DFT results

SiO2 on Si(111), Si dangling bond (backed by three Si, a centre of the Pb family) near the interface, 0.9 Å into the Si from interface 2 by DFT-r2SCAN (remark: one site in one model; the same calculation in HSE06 failed its lab check) → E(0/-1) − EV, with EV of Si 0.69 eV